Computed values

When orthorhombic Pbcn (non-polar) Hf$_{0.5}$Zr$_{0.5}$O$_2$ doped with W at a 12.5% cation-site fraction, charge balanced by cation vacancies at a 6.25% cation-site fraction (stress-free, Zr$_{14}$Hf$_{12}$W$_4$O$_{64}$ SQS supercell, one configuration) is calculated with r2SCAN (remark: not checked against measurements), the short lattice constant of the pseudocubic cell is 4.975 Å, the second-longest pseudocubic lattice parameter is 5.141 Å and the largest pseudocubic lattice parameter is 5.492 Å.

We ran HSE06 on monoclinic (P21/c) Hf0.5Zr0.5O2 with Ce on 3.12% of the cation sites (stress-free, one quasi-random Zr16Hf15CeO64 cell) (remark: not checked against measurements) and found that its short lattice constant of the pseudocubic cell is 5.153 Å, its second-longest pseudocubic lattice parameter is 5.194 Å and its largest pseudocubic lattice parameter is 5.327 Å.

We ran LDA on polar orthorhombic (Pca21) HfO2 with Ba on 3.12% of the cation sites and compensating vacancies on 1.56% of the O sites (clamped to the polar phase's (111) plane at +3% biaxial strain, in its own lowest orientation, one quasi-random Hf31BaO63 cell) (remark: not checked against measurements) and found that its short lattice constant of the pseudocubic cell is 5.044 Å, its second-longest pseudocubic lattice parameter is 5.070 Å and its largest pseudocubic lattice parameter is 5.268 Å.

When monoclinic (P21/c) ZrO2 with Y on 12.5% of the cation sites and compensating vacancies on 3.12% of the O sites, with the dopants filling adjacent cation planes in turn, normal to the polar phase's a axis (Zr$_{28}$Y$_4$O$_{62}$ supercell, zero stress) is calculated with r²SCAN+rVV10, the short lattice constant of the pseudocubic cell is 5.185 Å, the second-longest pseudocubic lattice parameter is 5.228 Å and the largest pseudocubic lattice parameter is 5.340 Å.

When monoclinic (P21/c) HfO2 with Sc on 6.25% of the cation sites and compensating vacancies on 1.56% of the O sites (clamped to the polar phase's (001) plane at +2% biaxial strain, in its own lowest orientation, one quasi-random Hf30Sc2O63 cell) is calculated with r2SCAN (remark: not checked against measurements), the short lattice constant of the pseudocubic cell is 5.130 Å, the second-longest pseudocubic lattice parameter is 5.131 Å and the largest pseudocubic lattice parameter is 5.345 Å.

When monoclinic (P21/c) Hf0.5Zr0.5O2 with Y on 18.8% of the cation sites and compensating vacancies on 4.69% of the O sites (stress-free, one quasi-random Hf13Zr13Y6O61 cell) is calculated with PBEsol, the short lattice constant of the pseudocubic cell is 5.184 Å, the second-longest pseudocubic lattice parameter is 5.211 Å and the largest pseudocubic lattice parameter is 5.324 Å.

When antipolar Pbca ZrO$_2$ co-doped with 12.5% Gd and 6.25% Ge on the cation sublattice and charge-compensated by 3.12% vacancies on the O sublattice (stress-free, Zr$_{26}$Gd$_4$Ge$_2$O$_{62}$ SQS supercell, one configuration) is calculated with PBEsol (remark: not checked against measurements), the short lattice constant of the pseudocubic cell is 5.090 Å, the second-longest pseudocubic lattice parameter is 5.115 Å and the largest pseudocubic lattice parameter is 5.247 Å.

We ran LDA on orthorhombic antipolar HfO$_2$ (space group No. 61, Pbca) containing cerium on 6.25% of its cation sites (on a (001) polar-phase template at -2% epitaxial strain, in its own energetically favored orientation, one Hf$_{30}$Ce$_2$O$_{64}$ quasirandom configuration) (remark: not checked against measurements) and found that its short lattice constant of the pseudocubic cell is 4.906 Å, its second-longest pseudocubic lattice parameter is 5.096 Å and its largest pseudocubic lattice parameter is 5.202 Å.

When ZrO$_2$ in the tetragonal P42/nmc structure with Mg replacing 3.12% of the cations, charge-balanced by vacancies on 1.56% of the O sites (on a (001) polar-phase template at -3% epitaxial strain, in its own energetically favored orientation, one Zr$_{31}$MgO$_{63}$ quasirandom configuration) is calculated with r²SCAN+rVV10 (remark: not checked against measurements), the short lattice constant of the pseudocubic cell is 4.907 Å, the second-longest pseudocubic lattice parameter is 5.103 Å and the largest pseudocubic lattice parameter is 5.227 Å.

We ran r2SCAN on monoclinic (P21/c) Hf0.5Zr0.5O2 with Ce on 6.25% of the cation sites (clamped to the polar phase's (001) plane at +1% biaxial strain, in its own lowest orientation, one quasi-random Hf15Zr15Ce2O64 cell) (remark: not checked against measurements) and found that its short lattice constant of the pseudocubic cell is 5.129 Å, its second-longest pseudocubic lattice parameter is 5.276 Å and its largest pseudocubic lattice parameter is 5.339 Å.

When monoclinic (P21/c) Hf0.5Zr0.5O2 with Sn on 6.25% of the cation sites (clamped to the polar phase's (111) plane at 0% biaxial strain, in its own lowest orientation, one quasi-random Hf15Zr15Sn2O64 cell) is calculated with r²SCAN+rVV10 (remark: not checked against measurements; the monoclinic phase is strongly distorted), the short lattice constant of the pseudocubic cell is 5.066 Å, the second-longest pseudocubic lattice parameter is 5.179 Å and the largest pseudocubic lattice parameter is 5.400 Å.

We ran LDA on P21/c HfO$_2$ (polar-phase (001) in-plane lattice, ε$_∥$ = +1%, this phase in its lowest-energy epitaxial orientation) (remark: not checked against measurements) and found that its short lattice constant of the pseudocubic cell is 5.027 Å, its second-longest pseudocubic lattice parameter is 5.165 Å and its largest pseudocubic lattice parameter is 5.234 Å.

When HfO$_2$:Er (18.8 cat%) in the monoclinic P21/c phase with compensating V_O on 4.69% of sites (stress-free, Hf$_{26}$Er$_6$O$_{61}$ SQS supercell, one configuration) is calculated with HSE06 (remark: not checked against measurements), the short lattice constant of the pseudocubic cell is 5.196 Å, the second-longest pseudocubic lattice parameter is 5.204 Å and the largest pseudocubic lattice parameter is 5.337 Å.

We ran r2SCAN on P42/nmc tetragonal HfO$_2$ containing 6.25% tellurium on the metal sites (stress-free, Hf$_{30}$Te$_2$O$_{64}$ SQS supercell, one configuration) (remark: not checked against measurements; the tetragonal cell is distorted, and is tetragonal only on average) and found that its short lattice constant of the pseudocubic cell is 5.092 Å, its second-longest pseudocubic lattice parameter is 5.100 Å and its largest pseudocubic lattice parameter is 5.221 Å.

We ran r2SCAN on tetragonal (P42/nmc) ZrO2 with La on 6.25% of the cation sites and compensating vacancies on 1.56% of the O sites, with the dopants filling adjacent cation planes in turn, normal to the polar phase's c axis (stress-free, Zr30La2O63 cell) (remark: not checked against measurements) and found that its short lattice constant of the pseudocubic cell is 5.130 Å, its second-longest pseudocubic lattice parameter is 5.133 Å and its largest pseudocubic lattice parameter is 5.233 Å.

We ran r2SCAN on Hf$_{0.5}$Zr$_{0.5}$O$_2$ in the tetragonal P42/nmc structure with Er replacing 6.25% of the cations, charge-balanced by vacancies on 1.56% of the O sites (on a (111) polar-phase template at -2% epitaxial strain, in its own energetically favored orientation, one Hf$_{15}$Zr$_{15}$Er$_2$O$_{63}$ quasirandom configuration) (remark: not checked against measurements; the tetragonal cell is distorted, and is tetragonal only on average) and found that its short lattice constant of the pseudocubic cell is 5.094 Å, its second-longest pseudocubic lattice parameter is 5.097 Å and its largest pseudocubic lattice parameter is 5.227 Å.

When ZrO$_2$:Bi (12.5 cat%) in the monoclinic P21/c phase with compensating V_O on 3.12% of sites (stress-free, Zr$_{28}$Bi$_4$O$_{62}$ SQS supercell, one configuration) is calculated with PBEsol (remark: not checked against measurements; the monoclinic phase is strongly distorted), the short lattice constant of the pseudocubic cell is 5.204 Å, the second-longest pseudocubic lattice parameter is 5.219 Å and the largest pseudocubic lattice parameter is 5.407 Å.

We ran r²SCAN+rVV10 on antipolar orthorhombic (Pbca) HfO2 with Al on 12.5% of the cation sites, Ce on 6.25% of the cation sites and compensating vacancies on 3.12% of the O sites (stress-free, one quasi-random Hf26Al4Ce2O62 cell) (remark: not checked against measurements) and found that its short lattice constant of the pseudocubic cell is 5.002 Å, its second-longest pseudocubic lattice parameter is 5.040 Å and its largest pseudocubic lattice parameter is 5.149 Å.

When monoclinic HfO$_2$ (P21/c) with uncompensated O vacancies on 1.56% of O sites (in its most stable orientation for a coherent match to the (111) plane of the polar polymorph under 0% biaxial strain, Hf$_{32}$O$_{63}$ supercell) is calculated with PBEsol (remark: not checked against measurements; the monoclinic phase is strongly distorted), the short lattice constant of the pseudocubic cell is 5.049 Å, the second-longest pseudocubic lattice parameter is 5.161 Å and the largest pseudocubic lattice parameter is 5.381 Å.

When orthorhombic antipolar HfO$_2$ (space group No. 61, Pbca) containing uncompensated oxygen vacancies on 6.25% of the O sublattice (Hf$_{32}$O$_{60}$ supercell, zero stress) is calculated with r2SCAN (remark: not checked against measurements), the short lattice constant of the pseudocubic cell is 5.000 Å, the second-longest pseudocubic lattice parameter is 5.022 Å and the largest pseudocubic lattice parameter is 5.236 Å.

We ran LDA on monoclinic (P21/c) HfO2 with Er on 6.25% of the cation sites and compensating vacancies on 1.56% of the O sites (clamped to the polar phase's (001) plane at +2% biaxial strain, in its own lowest orientation, one quasi-random Hf30Er2O63 cell) (remark: not checked against measurements) and found that its short lattice constant of the pseudocubic cell is 5.091 Å, its second-longest pseudocubic lattice parameter is 5.099 Å and its largest pseudocubic lattice parameter is 5.297 Å.

We ran LDA on Lu/Ta co-doped tetragonal ZrO$_2$ (P42/nmc) with 12.5% Lu and 12.5% Ta on the cation sites (stress-free, Zr$_{24}$Lu$_4$Ta$_4$O$_{64}$ SQS supercell, one configuration) (remark: not checked against measurements) and found that its short lattice constant of the pseudocubic cell is 5.042 Å, its second-longest pseudocubic lattice parameter is 5.060 Å and its largest pseudocubic lattice parameter is 5.105 Å.

When polar orthorhombic Hf$_{0.5}$Zr$_{0.5}$O$_2$ (space group 29) with cation-site Ca at 3.12% and compensating O vacancies on 1.56% of the O sublattice (on a (001) polar-phase template at -3% epitaxial strain, in its own energetically favored orientation, one Zr$_{16}$Hf$_{15}$CaO$_{63}$ quasirandom configuration) is calculated with LDA (remark: not checked against measurements), the short lattice constant of the pseudocubic cell is 4.851 Å, the second-longest pseudocubic lattice parameter is 5.043 Å and the largest pseudocubic lattice parameter is 5.264 Å.

We ran r²SCAN+rVV10 on ZrO$_2$:Ba (3.12 cat%) in the monoclinic P21/c phase with compensating V_O on 1.56% of sites (on a (001) polar-phase template at -3% epitaxial strain, in its own energetically favored orientation, one Zr$_{31}$BaO$_{63}$ quasirandom configuration) (remark: not checked against measurements) and found that its short lattice constant of the pseudocubic cell is 4.910 Å, its second-longest pseudocubic lattice parameter is 5.133 Å and its largest pseudocubic lattice parameter is 5.408 Å.